HfTiC2 (space group Pmmn) by BLYP → computed E_gap 0.0 eV
Sn2SSe3 (space group P1), Te substituting for Se (site 5 of 6), 1 in 12 by DFT-LDA → computed largest energy gap near the Fermi level 0.319 eV, computed energy gap between occupied and unoccupied states 0.319 eV
Au2Ag (space group Cmcm), (100) surface, 4.1 Å film by HSE (remark: doubtful) → near-Fermi-level density of states (DOS, window half-width ≈ 0.2 eV) 0.211 states/eV per atom
intermetallic Yb2GdIn3 (space group P-3m1, trigonal) by r²SCAN → volume per atom 27 A^3/atom
silver indium selenide (AgInSe2) (space group R-3m, rhombohedral) by r²SCAN → ΔEf -0.5 eV per atom [experiment: AgInSe2 (I-42d): formation enthalpy -241.8 kJ/mol]
SiO2 (space group Im-3m) by HSE → computed largest energy gap near the Fermi level 7.265 eV, computed energy gap between occupied and unoccupied states 7.265 eV [experiment: SiO2 (quartz, P3121): band gap 9.0 eV (approximate)]
intermetallic ZrPtIn (space group F-43m, cubic) by GGA-PBEsol → bulk modulus K 134 GPa
titanium tin carbide (Ti3SnC) (space group P4/mbm, tetragonal), (100) surface, thickness t = 11.8 Å by r²SCAN → workfunction 2.8 eV
Zn2Sn2P3Sb (space group C2) by AM05 (remark: doubtful: it includes the strain energy of another functional's geometry) → ΔEf -0.1 eV per atom
La2O (space group P4/mmm), neutral La vacancy (14-fold site), 24-atom cell, La-rich by HSE (remark: doubtful: it includes the strain energy of another functional's geometry) → formation energy E_f 1.8 eV
intermetallic IrCo(11-20) (space group P-6m2, hexagonal), thickness t = 6.6 Å by r²SCAN → near-Fermi-level density of states (DOS, window half-width ≈ 0.2 eV) 0.889 states/eV per atom, DOS spin polarization near EF -27.24 %, maximum site-projected spin moment 2.240 μ_B
Ca3SeC3 (space group P-6m2, hexagonal) by MACE-MPA-0 (machine-learned potential) → bulk modulus K 62 GPa
Mn2Au3Al (space group P4mm), (110) surface, 4.8 Å film by r²SCAN → γ_surf 0.9 J m⁻²
Ga4TeSeS2, selenium-site antimony (SbSe) in a sheet, 1 of 4 replaced by r2SCAN+D4 (remark: doubtful) → VBM depth below vacuum 5.6 eV
VSc2AsO8 (space group I-4m2, tetragonal) by HSE → lattice parameter along the a axis 6.765 Å, c-axis lattice parameter 6.119 Å, ρ_calc 4.078 g/cm^3, nearest-neighbor distance averaged over all atoms 1.766 Å, average distance from Sc to its 8 nearest neighbors 2.241 Å
intermetallic Hf2ZrPd9 (space group P4/mmm, tetragonal), neutral interstitial hydrogen (H_{i}), supercell size: 24 atoms by LDA (VWN) (remark: doubtful: the average over energy may be far from the value at the Fermi level itself, and can even change the other way) → near-Fermi-level density of states (DOS, window half-width ≈ 0.4 eV) 0.331 states/eV per atom